DFT results

## C12H14N2 (P21)
r2SCAN+rVV10 results
energy separation between the two highest valence bands: 0.00 eV

## Tl2VI2Br4 (Immm)
r2SCAN+U+rVV10 results
separation of the two highest valence bands in the VBM spin channel: 0.14 eV

## Ba2Ga3Al (Cm)
r2SCAN results
ε″ (interband, 3 eV): 20
ε″ (interband, 5 eV): 4.2

## TaNi3 (Pmmn)
r2SCAN results
D(E_F): 0.59 per eV per atom

## C13H11N7O3 (P2/c)
HSE06 results
calculated smallest direct gap: 3.22 eV
calculated E_gap with SO coupling: 3.20 eV

## BaPtSi3 (I4mm)
r2SCAN results
average atomic basin volume of barium from Bader analysis: 22.8 Å^3
average atomic basin volume of platinum from Bader analysis: 24.8 Å^3
average atomic basin volume of silicon from Bader analysis: 17.0 Å^3

## La3RuIn (P63/mmc)
r2SCAN results
calculated bandgap energy: 0.00 eV

## Rb2Sb4O11 (C2/m)
r2SCAN results
energy separation between the two highest valence bands: 0.00 eV

## Ca12Au5N2 (C2/m)
r2SCAN results
D(E_F): 0.36 per eV per atom

## Li2EuSiS4 (I-42m)
r2SCAN results
in-plane electron effective mass m*_ab: 0.48 mₑ
c-axis electron effective mass: 0.38 mₑ

## Ba(BrO3)2 (barium bromate) (C2/c)
r2SCAN results
average net Bader charge per Ba atom: 1.71 e
average net Bader charge per Br atom: 2.13 e
average net Bader charge per O atom: -1.00 e

## C20H20Cl4CuN14 (P-1)
r2SCAN+rVV10 results
effective density of states at the valence band edge at 300 K: 5.2e+20 per cm³
separation of the two highest valence bands in the VBM spin channel: 0.42 eV
separation of the valence-band edges of the two spin channels: 0.40 eV

## Sr3Rh2Zn9 (Immm)
r2SCAN results
partial DOS of Sr 4d states at E_F per eV and Sr atom: 0.59
partial DOS of Rh 4d states at E_F per eV and Rh atom: 0.54
partial DOS of Zn 3d states at E_F per eV and Zn atom: 0.008

## NiPdSi2 (P21/m)
r2SCAN results
elastic shear modulus: 72.7 GPa
Young's modulus (Y): 191 GPa
Poisson's ratio: 0.32
mass density: 6.86 g/cm3
bulk modulus −V(∂P/∂V): 172 GPa
universal elastic anisotropy index: 1.3

## Sr2HfNbO6 (P4/mmm)
r2SCAN results
magnetization M: 0.00 Bohr magnetons per atom

## YWN3 (R3c)
r2SCAN results
energy separation between the two highest valence bands: 0.38 eV